When Au (Im-3m) is calculated with GGA-PBE, the density of states within about 0.2 eV of the Fermi level is 0.292 states/eV per atom and the mean Fermi velocity is 13.73 10⁵ m/s.